* clean NiAl(110) slab, C atom (in C3NiO3; bonded to O and Ni) of reacted Ni(CO)4 (split into C3NiO3 (on Al and Ni) and CO (on Ni)), 1.08 nm⁻² coverage: r2SCAN ΔSCF on r2SCAN+rVV10 geometries (remark: its lab check passed, but had no case like this; other products may be lower) BE(C 1s) relative to the Fermi edge with single-line experimental calibration 286.14 eV
* solid Zr(C8H11)2Cl2 (C8H11 has SMILES Cc1c[c-](C)cc1C), molecular crystal, space group C2/c, 2 formula units per primitive cell: rev-vdW-DF2 (remark: this method missed its lab check on differences between like compounds; this functional's sublimation energies depend on the pseudopotentials) electronic energy change on sublimation (no vibrational terms) 138.2 kJ mol⁻¹, approximate solid-to-gas enthalpy change at 298 K (static energy change − 2RT) 133.2 kJ mol⁻¹, negative of the intermolecular contribution to the lattice energy (−U$_{inter}$) 148.3 kJ mol⁻¹, energy change upon gas-phase geometry optimization of a molecule extracted from the crystal -10.1 kJ mol⁻¹
* cyclic adsorbate cyclo[CH$_2$CH$_2$CH$_2$CH$_2$CHCH] on a Mo(321) slab: rev-vdW-DF2 (remark: this method missed its lab check) adsorption energy (negative values indicate binding) -1.91 eV, ΔE$_{form}$ (ref. CH$_4$(g) and H$_2$(g)) 3.31 eV
* hcp Re(0001) interlayer of 4 atomic planes between fcc Ir(111) leads, bottom → top, strain ε$_{max}$ = 1%, 0° between close-packed rows, aligned leads: DFT-r2SCAN (remark: an idealized interface) layer spacing where the lower iridium meets the rhenium 2.16 Å, d$_{min}$(Ir–Re) between the lower Ir and the Re 2.68 Å